Calculated properties

crystal; system; functional; remark; result
gaseous Ru(PhEt); name: (ethylbenzene)ruthenium; G0W0@ωB97X-D3(BJ)//ωB97X-D3(BJ); not checked against measurements; "binding energy of occupied level 19 (counted from the highest, with levels of like energy grouped) 15.6 eV; binding energy of occupied level 20 (counted from the highest, with levels of like energy grouped) 17.0 eV; binding energy of occupied level 21 (counted from the highest, with levels of like energy grouped) 18.9 eV; binding energy of occupied level 22 (counted from the highest, with levels of like energy grouped) 19.6 eV; binding energy of occupied level 23 (counted from the highest, with levels of like energy grouped) 20.6 eV; binding energy of occupied level 24 (counted from the highest, with levels of like energy grouped) 23.2 eV"
gaseous HfF(NMe2)2; name: bis(dimethylamido)fluorohafnium; G0W0@ωB97X-D3(BJ)//ωB97X-D3(BJ); not checked against measurements; "binding energy of occupied level 19 (counted from the highest, with levels of like energy grouped) 27.2 eV; binding energy of occupied level 20 (counted from the highest, with levels of like energy grouped) 34.1 eV; binding energy of occupied level 21 (counted from the highest, with levels of like energy grouped) 39.2 eV"
gaseous Nb(NMe2)3; name: tris(dimethylamido)niobium; G0W0@ωB97X-D3(BJ)//ωB97X-D3(BJ); not checked against measurements; binding energy of occupied level 19 (counted from the highest, with levels of like energy grouped) 38.2 eV
gaseous InMe(OAc); name: (acetato)(methyl)indium; G0W0@ωB97X-D3(BJ)//ωB97X-D3(BJ); not checked against measurements; "binding energy of occupied level 19 (counted from the highest, with levels of like energy grouped) 24.5 eV; binding energy of occupied level 20 (counted from the highest, with levels of like energy grouped) 30.0 eV; binding energy of occupied level 21 (counted from the highest, with levels of like energy grouped) 33.0 eV"
gaseous Mo(cod)(CO)3; name: tricarbonyl(1,5-cyclooctadiene)molybdenum; G0W0@ωB97X-D3(BJ)//ωB97X-D3(BJ); not checked against measurements; "binding energy of occupied level 19 (counted from the highest, with levels of like energy grouped) 17.7 eV; binding energy of occupied level 20 (counted from the highest, with levels of like energy grouped) 17.7 eV; binding energy of occupied level 21 (counted from the highest, with levels of like energy grouped) 17.9 eV; binding energy of occupied level 22 (counted from the highest, with levels of like energy grouped) 18.6 eV; binding energy of occupied level 23 (counted from the highest, with levels of like energy grouped) 20.0 eV; binding energy of occupied level 24 (counted from the highest, with levels of like energy grouped) 22.0 eV"
gaseous NiCpF; name: (cyclopentadienyl)fluoronickel; G0W0@ωB97X-D3(BJ)//ωB97X-D3(BJ); not checked against measurements; "binding energy of occupied level 19 (counted from the highest, with levels of like energy grouped) 18.8 eV; binding energy of occupied level 20 (counted from the highest, with levels of like energy grouped) 23.4 eV; binding energy of occupied level 21 (counted from the highest, with levels of like energy grouped) 28.0 eV; binding energy of occupied level 22 (counted from the highest, with levels of like energy grouped) 33.7 eV"
gaseous Mo(NtBu)2H; name: bis(tert-butylimido)hydridomolybdenum; G0W0@ωB97X-D3(BJ)//ωB97X-D3(BJ); not checked against measurements; "binding energy of occupied level 19 (counted from the highest, with levels of like energy grouped) 22.3 eV; binding energy of occupied level 20 (counted from the highest, with levels of like energy grouped) 22.7 eV; binding energy of occupied level 21 (counted from the highest, with levels of like energy grouped) 26.5 eV"
gaseous Ir(iPr-amd); name: (N,N'-diisopropylacetamidinato)iridium; G0W0@ωB97X-D3(BJ)//ωB97X-D3(BJ); not checked against measurements; "binding energy of occupied level 19 (counted from the highest, with levels of like energy grouped) 18.8 eV; binding energy of occupied level 20 (counted from the highest, with levels of like energy grouped) 20.3 eV; binding energy of occupied level 21 (counted from the highest, with levels of like energy grouped) 22.3 eV; binding energy of occupied level 22 (counted from the highest, with levels of like energy grouped) 23.5 eV; binding energy of occupied level 23 (counted from the highest, with levels of like energy grouped) 23.7 eV; binding energy of occupied level 24 (counted from the highest, with levels of like energy grouped) 25.0 eV"